Simulation summary

We ran DFT-LDA on rhombohedral Al8MgSr3 in R3m (remark: doubtful) and found that its D(E) averaged from about 0.4 eV below to about 0.4 eV above E_F is 0.564 states/eV per atom.
We ran optPBE-vdW on trigonal Al3Mn8Hf in P3m1 and found that its D(E) averaged from about 0.4 eV below to about 0.4 eV above E_F is 1.268 states/eV per atom, its spin polarization near the Fermi level is 8.42 % and its highest spin magnetic moment among all atomic sites is 1.648 μB.
When a neutral vacant Zr site (Va_Zr) (next to 11 Zr) in hexagonal Zr11Y in P6/mmm (36-atom cell) is calculated with DFT-LDA, the D(E) averaged from about 0.4 eV below to about 0.4 eV above E_F is 1.331 states/eV per atom.
When NbSnTe3Se in Pm is calculated with r2SCAN-L, the D(E) averaged from about 0.4 eV below to about 0.4 eV above E_F is 0.432 states/eV per atom.